First-principles data

rutile (titanium dioxide), at 12 GPa by PW91 -> reciprocal of the direction-averaged inverse hole effective mass 2.301 m_e [lab value: TiO2 (anatase, I41/amd) at ambient pressure: hole mass = 0.8 m_e (298 K)]
aluminum nitride, +2% uniaxial strain along [11-20] by PBE -> reciprocal of the direction-averaged inverse hole effective mass 0.691 m_e